DFT results

Crystal; Case; Theory; Remark; ⁶⁷Zn NQCC (C_Q) [MHz]; Asymmetry parameter of the nuclear quadrupole interaction
reduced-density amorphous InGaZnO4 (ρ = 5.24 g cm⁻³); "Zn atom (with a share of the trapped electrons; neighbours O at 1.92, 1.95 and 2.41 Å; nearest metal Ga at 2.57 Å; 1.67 Å from the defect) at an O vacancy (charge 0; the missing O was bonded to 1 In, 2 Ga and 1 Zn; nearest metals Zn at 1.7 Å, Ga at 1.8 Å, Ga at 1.9 Å, In at 2.5 Å and Zn at 3.7 Å)"; LAK on r2SCAN geometries; "such values missed their lab check; a learned potential made the glass"; 38.2; 0.22